Simulation summary

rev-vdW-DF2 run on amorphous SiO2 with 4.1 OH per nm², band of the antisymmetric Si-Cl stretch of Cl bonded to Si (the lower in wavenumber of 2 such; one mode per cell) at the reacting site after the step O-H* + SiCl4 → O-SiCl3* + HCl, 1.5 nm² cell (remark: one small patch, and a learned potential made the glass; the product may have lower forms) finished: mean length of the stretching bonds = 2.049 Å